Simulation summary

When CaLa$_2$O$_4$ (No. 227) is calculated with MACE-MPA-0 (machine-learned potential) (remark: without LO-TO splitting), the highest phonon wavenumber at q = 0 (without LO–TO splitting) is 447 cm^-1.
When Pt$_3$Co$_3$Ni$_4$ (No. 156) is calculated with MACE-MPA-0 (machine-learned potential), the incompressibility is 217 GPa.
We ran HSE06 on Au$_7$Pb (No. 225) (remark: doubtful) and found that its electronic DOS in a window of about ±0.2 eV centered on the Fermi energy is 0.319 states/eV per atom.
When K$_2$Na$_2$CuPdS$_4$ (No. 8) is calculated with BEEF-vdW (remark: doubtful: it includes the strain energy of another functional's geometry), the E$_{form}$ is -0.83 eV/atom.